compound; case; functional; remark; initial-state part of the O 1s shift (relative to O bonded to C and Si in gaseous Si(OEt)4, after adding the adsorbate-free surface's work function) [eV]
Mo(110) (clean surface); O atom (bonded to C and Si) of intact adsorbed Si(OEt)4, at a coverage of 0.89/nm²; r²SCAN ΔSCF on r²SCAN+rVV10 geometries; "not checked against measurements; partly dissociated, with a bond stretched by over 18%"; 1.22